DFT results

r²SCAN run on low-density a-InGaZnO₄ (ρ = 5.53 g/cm³), O atom (bonded to 2 Ga and 1 Zn; 3.76 Å from the defect) at an O vacancy (charge 0; the missing O was bonded to 1 Ga and 3 Zn; nearest metals Zn at 1.7 Å, Ga at 1.8 Å, Zn at 2.2 Å, Zn at 3.3 Å and Zn at 3.5 Å) (remark: such values missed their lab check; a learned potential made the glass) finished: quadrupole coupling C_Q of ¹⁷O = 5.60 MHz, field-gradient asymmetry η = 0.31